Calculated properties

compound & symmetry & functional & result \\
\hline
tetragonal rubidium radium uranium oxide Rb2RaU2O7 & I4/mmm & HSE06 & calculated energy band gap 3.76 eV \\
rhombohedral intermetallic Y2NiRh3 & R-3m & r2SCAN & resistivity × MFP, worst axis 15.9 ×10⁻¹⁶ Ω m² \\